Computed values

non-crystalline Sn0.55Ga0.19Si0.18Al0.08O1.86 was studied in r2SCAN+rVV10 (remark: a learned potential made the glass), where its dens. equals 5.258 g/cm³, its modulus of elasticity in tension equals 102 GPa, its avg. CN of cations equals 5.13, its average bond length d_avg equals 1.955 Å and its formation energy equals -2.08 eV atom⁻¹.

ZnO–GeO2–In2O3–SnO2 glass (50.3 mol% ZnO, 26.2 mol% GeO2, 9.3 mol% In2O3, 14.2 mol% SnO2) was studied in r2SCAN+rVV10 (remark: a learned potential made the glass), where its dens. equals 5.701 g/cm³, its modulus of elasticity in tension equals 93.1 GPa, its avg. CN of cations equals 4.79, its average bond length d_avg equals 1.994 Å and its formation energy equals -1.70 eV atom⁻¹.

Within r2SCAN+rVV10, non-crystalline Hf0.82Y0.1La0.08O1.91 (remark: a learned potential made the glass) is found to have a dens. of 8.810 g/cm³, a modulus of elasticity in tension of 139 GPa, an avg. CN of cations of 6.48, an average bond length d_avg of 2.168 Å and a formation energy of -3.76 eV atom⁻¹.

Within r2SCAN with HSE06's shift, non-crystalline Ta0.59Y0.22La0.19O2.09 (remark: a learned potential made the glass) is found to have a calculated band gap energy by the Tauc method of 4.95 eV and a refractive index at 633 nm of 2.072.